We ran HSE06 (partly with r2SCAN force constants) + T-matrix and Boltzmann transport on As on In's site in bixbyite In2O3 in Ia-3 (S6-symmetric In site, charge +2, no free-carrier scattering, 1e20 defects/cm³, 300 K, relaxation-time approximation) (remark: the same calculation in r2SCAN missed its lab check on dopants that give free carriers; the defect's scattering is probably a little low) and found that its 50% accumulation frequency of the lattice thermal conductivity is 1.5 THz and its phonon mean free path ℓ at which the normalised accumulated κ is 50% is 120 nm. We ran ωB97M-V//ωB97X-D3(BJ) on the product complex of the gas-phase ligand exchange Hf(CH3O)4 + AlH3 → HfH(CH3O)3 + AlH2(CH3O) (singlet) (remark: not checked against measurements) and found that its relative enthalpy at 298 K (vs. separated reactants) is -181.6 kJ/mol. When pseudomorphic Au on clean MgO(100) is calculated with rev-vdW-DF2 (remark: the same calculation in r2SCAN+rVV10 missed its lab check on wetting), the energy cost per film atom of growing monolayer 1 from strain-free bulk metal (negative when wetting is favoured) is 0.92 eV, the ΔE per atom for adding monolayer 2 from unstrained bulk metal is 0.02 eV, the ΔE per atom for adding monolayer 3 from unstrained bulk metal is -0.03 eV, the excess surface energy of the monolayer-covered substrate over the bare substrate, bulk-metal reference is 1.68 J/m2 and the adsorption energy per atom of the first monolayer, free-atom reference (positive = exothermic) is 2.45 eV. We ran ωB97M(2)//PBE0-D3(BJ) on the gas-phase reaction MgCp2(NH2Me) → MgCp2 + MeNH2 (remark: not checked against measurements) and found that its bond dissociation energy at 298 K (as an enthalpy) is 46.0 kJ/mol. When the reaction O-H* + HfCp(NMe2)3 → O-Hf(C5H5)(NMe2)2* + HNMe2 (HfCp(NMe2)3 = (cyclopentadienyl)tris(dimethylamido)hafnium) at a full inhibitor layer of HCOOH (bound by HCOOH + OH* → CHO2* + H2O; 4.1 per nm²), less one molecule per cell, on amorphous SiO2 with 4.1 OH per nm² (1.45 nm² cell) is calculated with optB88-vdW//r2SCAN+rVV10 (remark: not checked against measurements; one patch of a glass that a learned potential made; other bonds change too; the slab has a lower form), the energy of the adsorbed products relative to the separated reactants is -2.00 eV and the reaction energy from the separated reactants to the separated products is -1.52 eV. We ran r2SCAN on r2SCAN+rVV10 geometries on a surface Mo atom (bonded to O and 10 Mo, and to Cl of the adsorbate; 1.1 Å below the adsorbate-free surface's top heavy atom; one of 2 alike) beside reacted SiCl4 (split into Cl3Si (on O) and Cl (on Mo)) on p(2×1)-O/Mo(110) (0.5 ML, threefold hollow) (adsorbed at a surface density of 0.89 × 10¹⁴ per cm²) (remark: other products may be lower) and found that its atoms-in-molecules (AIM) charge on Mo in the ground state is 0.49 e and its Mo Bader charge (core-hole state, incl. hole charge) is 0.05 e. We ran r2SCAN+rVV10 on the etch step (*Si)3SiF + NH3(g) → (*Si)3Si(NH2) + HF(g) (NH3 replacing F) on F-Si(111) surface with each top Si atom singly terminated (supercell cross-section 1.15 nm²) (remark: this method missed its lab check on barriers) and found that its activation energy from the adsorbed state is 0.56 eV, its transition state energy E$_{TS}$ referenced to the free reactants is 0.16 eV, its reverse barrier height (from an intermediate state) is 0.44 eV and its overall barrier height (greatest energy of any state above any preceding one, desorption steps included) is 0.93 eV. We ran r2SCAN+rVV10 on rescaled rev-vdW-DF2 geometries on Hf occupying a single Al vacancy 2.7 Å below the γ-TiAl(110) surface with Al termination (planes indexed using the cell with four atoms) (remark: the same calculation in rev-vdW-DF2 missed its lab check on pure metals; the slab may have a lower magnetic state) and found that its ΔE$_{sub}$ (Hf from Hf(s), Al to Al(s)) is 1.60 eV and its segregation energy E$_{seg}$ with respect to the same type of site at a depth of 5.5 Å (negative if this site is favoured) is 0.00 eV. When the gas-phase dissociative electron attachment e⁻ + TiCl4(NCMe) → TiCl4⁻ + MeCN (NCMe: acetonitrile) is calculated with ωB97M-V//ωB97X-D3(BJ) (remark: not checked against measurements), the 0 K thermochemical threshold energy is -2.74 eV. We ran PBE0-D3(BJ)//ωB97X-D3(BJ) on H-atom loss on electron ionization of gaseous CHF$_2$OCH$_3$ (products: CHF$_2$OCH$_2$⁺ + H + 2 e⁻) (parent molecule: difluoromethyl methyl ether) and found that its 0 K thermochemical threshold energy is 11.93 eV. When CpH adsorbed on Ni/Si-terminated NiSi(111) is calculated with rev-vdW-DF2, the ZPE change on adsorption is 0.05 eV, the net QTAIM charge on the adsorbate is -1.91 e, the work function change upon adsorption at one adsorbate per 1.16 nm² is -0.44 eV and the wavenumber of the stiffest harmonic adsorbate mode is 3019 cm-1. We ran r2SCAN-D4//ωB97X-D3(BJ) on the electron-impact fragmentation of NbOBr gas into the cation NbBr⁺ and the atomic anion O⁻ (remark: not checked against measurements) and found that its 0 K thermochemical threshold energy is 13.26 eV. When gaseous SiH(OH)3 (name: trihydroxysilane) is calculated with CCSD(T)//ωB97X-D3(BJ) (remark: not checked against measurements), the vertical ionisation energy (VIE) is 12.11 eV and the first adiabatic ionization energy is 10.71 eV. When a two-atom system of uncharged Y and W in free space (lowest electronic state found, classical scattering, repulsive part of the potential, vs. center-of-mass energy) is calculated with scalar-relativistic CCSD(T) (remark: not checked against measurements; less sure, as one determinant describes the pair poorly), the σ$_m$ at 100 eV is 4.89 Å², the σ$_m$ at 300 eV is 3.23 Å² and the σ$_m$ at 1000 eV is 1.86 Å². When the electron-impact fragmentation of NCl$_3$ gas into the cation NCl$_2$⁺ and the atomic anion Cl⁻ is calculated with CCSD(T)//ωB97X-D3(BJ) (remark: not checked against measurements), the 0 K thermochemical threshold energy is 7.93 eV. We ran rev-vdW-DF2//r2SCAN+rVV10 on Ti(OiPr)4 adsorbed on a free monolayer of MoS2 (0.72 intact molecules per nm²) (remark: not checked against measurements) and found that its ΔE$_{ads}$ (negative means binding) is -0.96 eV. We ran DFT-HSE06 on a Si dangling bond (backed by three O) near the interface of nitrided SiO2 on Si0.75Ge0.25(110) strained to Si (6.1 Å into the amorphous SiO2 from interface 1) (remark: one site in one model; one charge is only metastable; this method missed its lab check) and found that its thermodynamic charge transition level ε(0/-1) referenced to the Si$_{0.75}$Ge$_{0.25}$ valence band maximum is 1.84 eV, its E$_{CBM}$(Si$_{0.75}$Ge$_{0.25}$) − ε(0/-1) is -0.94 eV, its Fermi level above the amorphous SiO$_2$ VBM at which charge states 0 and -1 have equal formation energy is 5.68 eV and its depth of the (0/-1) defect level below the conduction band edge of amorphous SiO$_2$ is 1.79 eV. When the reaction [C2H3O2]* + AlMe2(OiPr) → Me* + [C2H3O2]AlMe(OiPr)* (AlMe2(OiPr) = isopropoxodimethylaluminium) at a full inhibitor layer of acetic acid (bound by AcOH + OH* → C2H3O2* + H2O; 5.4 per nm²), less one molecule per cell, on amorphous Al2O3 with 7.2 OH per nm² (1.11 nm² cell) is calculated with HSE06-D3(BJ)//r2SCAN+rVV10 (remark: not checked against measurements; an unconfirmed saddle; one patch of a glass that a learned potential made; the reference layer relaxed to a lower form; the slab has a lower form), the ΔE$_{TS}$ (vs. separated reactants) is 0.32 eV and the activation barrier from the adsorbed state is 1.94 eV. When the reaction [C2H3O2]* + Ru(PhEt)(Et-chd) → [C2H3O2]Ru(PhEt)* + Et-chd (Ru(PhEt)(Et-chd) = (1-ethyl-1,4-cyclohexadiene)(ethylbenzene)ruthenium) at a full inhibitor layer of acetic acid (bound by AcOH + NH2* → C2H3O2* + NH3; 4.3 per nm²) on amorphous Si$_3$N$_4$ with 4.3×10¹⁴ cm⁻² NH$_2$ and 4.3×10¹⁴ cm⁻² NH (at a gas pressure of 10 Pa, in a 1.16 nm² simulation cell) is calculated with transition-state theory on r2SCAN+rVV10 (remark: not checked against measurements; from a constrained structure, not a true saddle; its edge-sharing tetrahedra may be unusually reactive; one patch of a glass that a learned potential made; the products lie above the transition state; the slab has a lower form; with estimated vibrations), the log10 γ (γ = reaction probability per collision) at 250 °C is -20.5. We ran DFT-r2SCAN on the interfacial carbon interstitial in coincidence-matched Al$_3$Sc(111)/Ru(0001) (solute in its most stable interstice, coverage 1 atom per 0.87 nm², 3 surface cells matched to 13, twisted by 16.1°, Ru lattice strained 2.7% and 2.7%) (remark: not checked against measurements; an idealized interface, with no sites tried inside the Ru) and found that its segregation energy from the Al$_3$Sc lattice interior, interstitial reference site (negative = stable segregation) is -0.53 eV. We ran RPA@PBEsol on r2SCAN+rVV10 geometries on an antiparallel bilayer of MoSe2 midway between AbA BaB and AbA CbC stacking (anion positions in capital letters, lowest atomic plane first) (remark: not checked against measurements; sensitive to the layer spacing, which this method didn't relax) and found that its energy difference ΔE with respect to the AbA BaB stacking order is 22.11 meV per unit cell. When the gas-phase reaction Al(C2H5)2Br → AlH(C2H5)Br + C2H4 is calculated with transition-state theory on r2SCAN-D4//PBE0-D3(BJ) with Lindemann falloff (remark: the same calculation in ωB97M-V missed its lab check on main-group rates; the saddle lies below the separated products), the log10 of the rate coefficient in s⁻¹ at 300 °C with N$_2$ as bath gas at 100 Pa is 1.6. We ran HSE06 on r2SCAN geometries on an O atom (bonded to 1 In, 1 Ga and 1 Zn; 2.83 Å from the defect) at interstitial H (charge -1; as a hydroxyl; nearest metals Zn at 2.6 Å, In at 2.7 Å, In at 2.7 Å, Ga at 3.0 Å and Ga at 3.3 Å) in low-density a-InGaZnO$_4$ (ρ = 5.24 g/cm³) (remark: such values missed their lab check; a learned potential made the glass; metals trap two of the electrons, and in HSE06 such forms are almost never as stable as charge +1; includes a lasting rearrangement of the glass) and found that its ¹⁷O quadrupolar coupling constant C_Q is 5.98 MHz. When a two-atom system of uncharged K and Ir in free space (lowest state identified, spin-unrestricted SCF) is calculated with scalar-relativistic MP2 (remark: unlike r2SCAN's), the net unpaired electron count at an internuclear distance of 2 Å is 0.00. When aqueous Si-O scission with HF$_2$⁻ as the etching species (Si(OSiH$_3$)(OH)F-OSiH$_3$ cluster for SiO$_2$) (3 additional explicit H₂O, etchant at 1 mol L⁻¹, associative reaction path) is calculated with ωB97M-V/SMD//B3LYP-D4 (remark: this method missed its lab check), the free energy of the pre-reaction complex with respect to the isolated reactants at 25 °C is 17.3 kJ/mol, the Gibbs activation energy ΔG‡ of TS1 measured from the separate reactants (2 H transfers with formation of the Si-F bond, 25 °C) is 34.4 kJ/mol, the Gibbs free energy of the intermediate (adduct) relative to the separated reactants at 25 °C is 8.2 kJ/mol, the G(TS2) − G(separated reactants) for Si–O bond breaking with H transfer at 25 °C is 42.1 kJ/mol and the ΔG of the product complex vs. separated reactants (25 °C) is -3.6 kJ/mol. We ran r2SCAN ΔSCF on r2SCAN+rVV10 geometries on an N atom (in C10H28N5Ta; bonded to H, 2 C and Ta) of reacted Ta(NMe2)5 (split into C10H28N5Ta (on Ir and O) and 2 × H (on Ir)) on (2×2) phase of fcc-site O on Ir(111) at 1/4 ML coverage (adsorbed at a surface density of 0.98 × 10¹⁴ per cm²) (remark: not checked against measurements; other products may be lower) and found that its N 1s binding energy shift relative to the average over inequivalent N atoms bonded to 2 C and Ta in gas-phase Ta(NMe2)5, with the work function of the adsorbate-free surface added is 2.24 eV, its initial-state part of the N 1s shift (relative to N bonded to 2 C and Ta in gaseous Ta(NMe2)5, the mean over its unlike such atoms, after adding the adsorbate-free surface's work function) is 3.17 eV and its final-state (screening) part of the N 1s shift (relative to N bonded to 2 C and Ta in gaseous Ta(NMe2)5, the mean over its unlike such atoms, after adding the adsorbate-free surface's work function) is -0.93 eV. We ran HSE06-D3(BJ) on r2SCAN+rVV10 geometries on 1L PtSe$_2$ on 1L HfS$_2$ in parallel orientation with AbC BcA registry (stacking sequence read from the bottom up, capital letters denote anions, lattice-matched by strain) (remark: not checked against measurements; sensitive to the layer spacing, which this method didn't relax) and found that its energy difference ΔE from the AbC AbC configuration is 24.63 meV per unit cell. When an O atom (bonded to 1 In and 1 Ga; 3.06 Å from the defect) at interstitial H (charge -1; as H on metal; nearest metals In at 1.8 Å, Zn at 1.8 Å, Ga at 2.8 Å, In at 2.9 Å and Zn at 3.0 Å) in amorphous indium gallium zinc oxide with an atomic ratio of In:Ga:Zn = 4:2:3 is calculated with DFT-r2SCAN (remark: not checked against measurements; a learned potential made the glass; usually not the lowest form at this charge; without the cell's charged background, about 0.2 eV higher per unit of positive charge; with the core hole its sign may differ), the O 1s XPS binding energy shift (initial-state approximation) referenced to the mean of all O sites in the defect-free film is -0.53 eV and the defect-induced initial-state shift in the O 1s binding energy of the same atom is -0.01 eV. We ran HSE06-D3//r2SCAN+rVV10 on HfCl4 adsorbed on bare amorphous HfO2 (coverage 0.84 per nm², reacted: split into HfCl3 (on Hf and O) and Cl (on Hf), 1 Hf-Cl bond opened) (remark: not checked against measurements; one small patch, and a learned potential made the glass; other products may be lower) and found that its reactive adsorption energy relative to the gas-phase molecule (negative = exothermic) is -4.26 eV. We ran scalar-relativistic CCSD(T) on a two-atom system of uncharged He and Mn in free space (ΔE = E$_{pair}$ − ΣE_atom, lowest electronic state identified) (remark: not checked against measurements) and found that its two-body interaction energy at 3.25 Å separation is 0.042 eV. When the gas-phase reaction Hf(MeCp)2Me(OMe) + H2O → Hf(MeCp)Me(OH)(OMe) + MeCpH is calculated with transition-state theory on CCSD(T)//PBE0-D3(BJ) (remark: not checked against measurements; the barrier from the reactants' complex may be much higher), the decadic logarithm of the rate per molecule (s⁻¹) at T = 200 °C with 100 Pa of the co-reactant is -7.2, the decadic logarithm of the rate per molecule (s⁻¹) at T = 300 °C with 100 Pa of the co-reactant is -5.5 and the decadic logarithm of the rate per molecule (s⁻¹) at T = 400 °C with 100 Pa of the co-reactant is -4.4. We ran PBE0-D3(BJ) on gaseous NbCl4I and found that its d$_{min}$(Nb-Cl), central atom to ligand is 2.264 Å, its largest Nb-Cl separation between central Nb and a ligand Cl is 2.312 Å, its d_Nb-I (central atom-ligand bond) is 2.635 Å, its partial charge on the central Nb from IAO population analysis is 1.17 e and its net Bader charge on the Nb center is 2.30 e.